* Cs2F6NaTl (Fm-3m), Si-for-Tl substitution, substituted fraction x = 1/4: hybrid DFT (HSE06) (remark: doubtful: it includes the strain energy of another functional's geometry) ΔE_sub -5.23 eV
* Sb2Se3, S-for-Se substitution (site 1 of 2) in a sheet, substituted fraction x = 1/18: HISS (remark: doubtful: the result may have an error that comes from the set-up or the analysis) E_vac − E_VBM 5.62 eV